{"compound": "4H-silicon carbide", "space_group": "P63mc", "system": "complex formed by the H interstitial and an O dopant on a C site, 4H polytype, charge 0, spin 1/2, on the quasi-cubic site of C, about C1 symmetry, nucleus: Si with 4 C at 1.88 to 1.89 Å, 2.96 Å from the atom with the most spin", "method": "PBEsol on HSE06 geometries", "remark": "this charge is never the stable one; rough, as it's sensitive to the k-mesh; the isotropic part lacks core polarization", "²⁹Si isotropic hf coupling (A_xx + A_yy + A_zz)/3 [MHz]": -12.7, "anisotropic ²⁹Si hyperfine constant b (A∥ = a + 2b) [MHz]": -1.81}
{"compound": "gas-phase oxidative addition Ir(EtCp) + Si2H6 → Ir(EtCp)(SiH3)2", "method": "ωB97M-V//ωB97X-D3(BJ)", "remark": "this method missed its lab check on transition metals' reaction enthalpies; strong spin-orbit coupling is left out", "enthalpy change from reactants to products at 298 K [kJ/mol]": -356.4, "ΔG_r at 1 bar and 100 °C [kJ/mol]": -287.7, "ΔG_r at 1 bar and 200 °C [kJ/mol]": -268.5, "ΔG_r at 1 bar and 300 °C [kJ/mol]": -249.2, "ΔG_r at 1 bar and 400 °C [kJ/mol]": -230.1}
{"compound": "perovskite SrTiO3 with 1 Zr for Ti in 4 formula units", "system": "(110) film clamped to the lattice of SrRuO3, space group P1, pseudocubic axes a ≤ b", "method": "LDA", "remark": "the same calculation in r2SCAN+rVV10 missed its lab check; for one orientation of the dopants; the cell is polar, so this may be a frozen ferroelectric's response; r2SCAN+rVV10 missed a lab check of how strain shifts anatase's soft mode; omits the quantum motion that keeps real SrTiO3 non-polar", "soft-mode frequency (E ∥ a) [1/cm]": 92, "soft-mode wavenumber along b [1/cm]": 39, "polar soft-mode frequency ω_SM along c [1/cm]": 89, "soft-mode fraction of the ionic dielectric tensor component ε_ion,aa": 0.41, "soft-mode dielectric strength normalised to the sum over all polar phonons (E ∥ b)": 0.33, "soft-mode share of the c-axis lattice permittivity": 0.24}
{"compound": "amorphous indium gallium zinc oxide with an atomic ratio of In:Ga:Zn = 5:1:3", "system": "Ga atom (bonded to 4 O at 1.77 to 1.88 Å), defect-free, quenched sample 2", "method": "HSE06 on r2SCAN geometries", "remark": "such values missed their lab check; a learned potential made the glass; the sign means little, as η is near 1", "⁷¹Ga quadrupolar coupling constant C_Q [MHz]": -18.4}
{"compound": "second transition state in the aqueous cleavage of the Si-Si bond of SiH-Si under the dimer of a nine-atom cage cut from Si(100) and capped with H (a cluster model of silicon) by water", "system": "3 further explicit waters, in pure water, direct path with no adduct; at this point: 2 H transfers", "method": "ωB97M-V/SMD//B3LYP-D4", "intrinsic atomic orbital partial charge on the central silicon atom [e]": 0.70, "IAO partial charge of the leaving silicon atom [e]": -0.10}
{"compound": "wurtzite Al0.67Sc0.33N with Y on 16.7% of the cation sites", "system": "stress-free, one quasi-random Al24Sc16Y8N48 cell", "method": "r2SCAN+rVV10", "(Z*_11 + Z*_22)/2 of Al, mean, with axis 3 along c [e]": 2.69, "mean transverse (Born) effective charge Z*_T of Al for displacement and polarization along c [e]": 2.72, "(Z*_11 + Z*_22)/2 of Sc, mean, with axis 3 along c [e]": 3.02, "mean transverse (Born) effective charge Z*_T of Sc for displacement and polarization along c [e]": 3.31, "(Z*_11 + Z*_22)/2 of Y, mean, with axis 3 along c [e]": 3.22, "mean transverse (Born) effective charge Z*_T of Y for displacement and polarization along c [e]": 3.41}
{"compound": "Al8Mo3", "space_group": "C2/m", "system": "N interstitial, cell with β = 101°", "method": "LAK + defect scattering theory", "remark": "not checked against measurements; only the initial slope, as a whole at.% may add far less; may not be converged with the cell's size", "Δρ_0,avg/c in the dilute limit [μΩ cm per at.%]": 6750}
{"compound": "B2 nickel monoaluminide", "method": "rev-vdW-DF2 in VASP", "formation energy from the elements [eV/atom]": -0.66, "expt.": "formation enthalpy = -118.5 kJ/mol, or -0.6141 eV/atom (β)"}